Simulation summary

When InGa₂Ge₃ (space group P3m1) is calculated with r²SCAN, the magnetic moment is 0.00 μB per atom.
When Ag₃GaSiO₅ (space group Pna2₁) is calculated with r²SCAN, the magnetic moment is 0.00 μB per atom.
We ran r2SCAN+rVV10 on In₂SiTe₅ (space group P2₁/c) and found that its magnetic moment is 0.00 μB per atom.
When Na14(Se3)(PO4)4 (space group P1) is calculated with r²SCAN, the magnetic moment is 0.00 μB per atom.
We ran r²SCAN on Sr₂MoOS₃ (space group P1̄) and found that its magnetic moment is 0.00 μB per atom.
When Li2V3O5 (space group P41) is calculated with r2SCAN+U, the magnetic moment is 0.00 μB per atom.
We ran r2SCAN+rVV10 on Sb₃S₄ (space group P2₁/m) and found that its magnetic moment is 0.00 μB per atom.
We ran r²SCAN on La₄O₅ (space group P2/m) and found that its magnetic moment is 0.00 μB per atom.
When Nb₃Ru₅B₂ (space group P4/mbm) is calculated with r²SCAN, the magnetic moment is 0.00 μB per atom.
We ran r²SCAN on Na₃MoN₃ (space group Cc) and found that its magnetic moment is 0.00 μB per atom.
We ran r²SCAN on Y₃WN₅ (space group P4̄3m) and found that its magnetic moment is 0.00 μB per atom.
When Sc₂SeS₂ (space group Fddd) is calculated with r2SCAN+rVV10, the magnetic moment is 0.00 μB per atom.
We ran r²SCAN on Fe₃PdN (space group Pm3̄m) and found that its magnetic moment is 1.76 μB per atom.
When K₄MnGa₃O₈(OH)₄ (space group P4̄) is calculated with r²SCAN, the magnetic moment is 0.00 μB per atom.
We ran r2SCAN+rVV10 on Ag₂HfGeO₅ (space group Pna2₁) and found that its magnetic moment is 0.00 μB per atom.
When ZnGa2S4 (space group P-42m) is calculated with r²SCAN, the magnetic moment is 0.00 μB per atom.